DFT results

| crystal | space group | functional | result |
|---|---|---|---|
| orthorhombic Rh3CuZn2 | Cmmm | DFT (r2SCAN) | formation energy -0.23 eV/atom |
| trigonal ordered Ba0.5Sr0.5AgP | P-3m1 | r2SCAN+rVV10 | bulk modulus 62 GPa |